Simulation summary

compound & symmetry & theory & volume [Å³/atom] \\
\hline
Na2InPb & P4/mmm & r2SCAN+rVV10 & 26 \\
SrYAl2Si2 & P63/mmc & r2SCAN & 23 \\